Calculated properties

rev-vdW-DF2 gives the Mo(110) surface reaction AlH2(N(CH3)2) → AlH2 + N(CH3)2 (all species adsorbed) (remark: this method puts whole depositions too far uphill) a ΔE of reaction with adsorbates at infinite separation of 0.00 eV. r2SCAN+rVV10 predicts that the reaction O-H* + butanal → O-(butanal·H)* on amorphous SiO2 with 4.1 OH/nm² (1.45 nm² cell) (remark: not checked against measurements; one patch of a glass that a learned potential made; the slab has a lower form) has an energy change of reaction from isolated reactants to adsorbed products of -0.78 eV. HSE06-D3(BJ)//r2SCAN+rVV10 predicts that the reaction HfI4 → HfI3* + I* on amorphous Al2O3 with 7.2 OH/nm² (1.11 nm² cell) (remark: not checked against measurements; one patch of a glass that a learned potential made; other bonds change too; the slab has a lower form) has an energy change of reaction from isolated reactants to adsorbed products of -2.69 eV. r2SCAN+rVV10//rev-vdW-DF2 gives the surface reaction Mo(HI)(NH)(ads) → Mo(NH)(ads) + HI(ads) on Mo/N-terminated β-Mo2N(001) (remark: this method puts whole depositions too far uphill; the program warned about an electronic state) a ΔE of reaction with adsorbates at infinite separation of 0.26 eV. r2SCAN+rVV10//rev-vdW-DF2 gives CHCOH* → CCOH* + H* on Ru(10-11) (remark: not checked against measurements) a ΔE of reaction with adsorbates at infinite separation of -0.29 eV. rev-vdW-DF2 gives the reaction Ir(CH2CHCH2)(CO)3* + O* → Ir(CH2CCH2)(CO)3* + OH* on Ir(211) (remark: this method puts whole depositions too far uphill) a ΔE of reaction with adsorbates at infinite separation of -0.83 eV. rev-vdW-DF2 gives the reaction TiF4* + H* → TiF3* + HF* on Si-terminated C54-TiSi2(111) (remark: this method puts whole depositions too far uphill) a ΔE of reaction with adsorbates at infinite separation of 1.01 eV. r2SCAN+rVV10 gives the etch step *WI2 + *I → WI3(g) (the W is an adatom, and takes I from the terrace) on W(110) with a terrace I density of 0.9 per nm² (1.13 nm² cell) (remark: not checked against measurements; other bonds change too) a reaction energy to the adsorbed products, before desorption of 0.36 eV. optB88-vdW//r2SCAN+rVV10 gives the reaction [C6H6N]* + MoCl5 → Cl* + [C6H6N]MoCl4 at a full inhibitor layer of aniline (bound by aniline + OH* → C6H6N* + H2O; 4.2 per nm²) on amorphous HfO2 with 6.7 OH/nm² (1.19 nm² cell) (remark: not checked against measurements; one patch of a glass that a learned potential made; the separated products may be too high) an E(separated products) − E(separated reactants) of -0.86 eV. rev-vdW-DF2 predicts that the reaction N(CH3)2* + O* → CH3NCH2* + OH* on Cu(111) (remark: not checked against measurements) has a ΔE of reaction with adsorbates at infinite separation of -0.38 eV. r2SCAN+rVV10//rev-vdW-DF2 gives hfac* + H2O2* → Hhfac* + OOH* on Rh(111) (Hhfac: hexafluoroacetylacetone (enol), hfac: hexafluoroacetylacetonate) (remark: not checked against measurements; a bond is so stretched that an adsorbate may be little more than its pieces; the slab's lower magnetic state isn't used) a ΔE of reaction with adsorbates at infinite separation of -0.11 eV. HSE06-D3(BJ)//r2SCAN+rVV10 with a ωB97M-V cluster correction predicts that the etch step (*Ge)(*Si)SiCl2 → the surface without it + SiCl2(g) (SiCl2 leaving; once the site has reacted with 1 Cl2) on Si0.5Ge0.5(100)-(2×1) slab with every dimer atom bonded to a single Cl (1.22 nm² cell) (remark: r2SCAN+rVV10 missed its lab check on desorption; includes the strain of a crowded layer; one random arrangement of the alloy) has a reaction energy to the separated products of 1.98 eV and a product desorption energy of 0.35 eV.